Simulation summary

substrate-free HfO2 film 8 cation layers thick, cut parallel to the (112) plane of the tetragonal P42/nmc crystal, indexed on a 3.6 × 3.6 × 5.2 Å cell, with 3 HCl taken up on each face per 36 Å² cell by r²SCAN+rVV10 (remark: not checked against measurements; it may have no barrier to the lower form; only metastable) → layer-averaged cation Bader charge (cation layer 1 from the surface, mean of top and bottom) 2.63 e, layer-averaged cation Bader charge (cation layer 2 from the surface, mean of top and bottom) 2.64 e, layer-averaged cation Bader charge (cation layer 3 from the surface, mean of top and bottom) 2.69 e, layer-averaged cation Bader charge (cation layer 4 from the surface, mean of top and bottom) 2.67 e
the gas-phase reaction Cu(hfac)(N2) → Cu(hfac) + N2, hfac: hexafluoroacetylacetonato by r²SCAN-D4//PBE0-D3(BJ) (remark: this method missed its lab check) → bond dissociation enthalpy at 298 K 118.1 kJ mol⁻¹
gaseous dmap, name: 1-dimethylamino-2-propoxyl radical by ωB97M-V without VV10//ωB97X-D3(BJ) (remark: not checked against measurements) → static isotropic electronic polarizability α_iso 12.7 Å3
3C-SiC (F-43m), Br on C's site by HSE06 hybrid DFT → zero-phonon line energy E_ZPL for capture of a hole by the defect with charge +2 1.39 eV, reorganization energy for hole capture by the q = +2 defect 0.12 eV, emission maximum assuming radiative hole capture by a center of charge +2 1.26 eV, full width at half maximum of the emission band at 300 K for hole capture at charge +2 0.19 eV
gaseous Ru(cod)(CO)⁻, doublet, anion of: carbonyl(1,5-cyclooctadiene)ruthenium by ωB97X-D3(BJ) → zero-point vibrational energy 5.142 eV
initial complex formed between CuCl and N2H4 in the gas phase before protolytic cleavage to Cu(NH2NH) and HCl, singlet by ωB97X-D3(BJ) → H–Cl distance (bond formed in the reaction) 4.45 angstrom, H-Cl Mayer bond order (bond formed by the reaction) 0.00
RuCp2 adsorbed on W(110), with half a layer of O in threefold hollows (2×1), coverage 0.88 per nm², intact by r²SCAN+rVV10 (remark: not checked against measurements) → adsorbate binding energy E_b (more negative = stronger binding) -0.76 eV
scandium trialuminide (Al3Sc) (Pm-3m, no. 221), unsupported nanowire of diameter 1.31 nm with its axis along [111], made, 56 atoms per repeat, as Al42Sc14 by r2SCAN meta-GGA → fraction of bulk bonds broken in the ideal cut (bond cutoff 3.47 Å) 22 %, fraction of atoms with CN < CN_bulk in the ideal bulk-truncated structure 66 %